First-principles data

DD-r2SCAN gives a fluorine–chlorine defect pair (F$_{i}$–Cl$_{C}$) in 4H-SiC (C(k) site, total magnetization 0 μ_B (q = +2) and 1 μ_B (q = +1)) an ε(2+/1+) − E$_{v}$ of 2.37 eV and an E$_{c}$ − ε(2+/1+) of 1.14 eV.